| Compound | Case | Functional | Shortest bond from adsorbate I to surface Ru [Å] | Longest C-H bond length within the adsorbate [Å] | C-C bond length within the adsorbate [Å] | C-I bond length within the adsorbate [Å] |
|---|---|---|---|---|---|---|
| CH3CH2I adsorbed on Ru(0001) precovered with 11.8 F per nm² | 1.02 nm² cell | rev-vdW-DF2 | 2.69 | 1.10 | 1.51 | 2.21 |